α-cristobalite SiO2(101) slab with 4.9 single Si–OH groups per square nanometer of surface, reaction O-H* + AlMe2Cl → O-AlMe2* + HCl (first ligand exchange), A_cell = 1.63 nm²; transition-state theory on rev-vdW-DF2//r2SCAN+rVV10 (remark: r2SCAN+rVV10 missed its lab check on barriers); common logarithm of the reaction rate in s⁻¹ per open site under 1 Torr of reactant gas at 400 °C: 3.9; common logarithm of the rate coefficient in s⁻¹ for reaction from the adsorbed state at T = 100 °C: 4.8; common logarithm of the rate coefficient in s⁻¹ for reaction from the adsorbed state at T = 200 °C: 6.4; common logarithm of the rate coefficient in s⁻¹ for reaction from the adsorbed state at T = 300 °C: 7.5; common logarithm of the rate coefficient in s⁻¹ for reaction from the adsorbed state at T = 400 °C: 8.2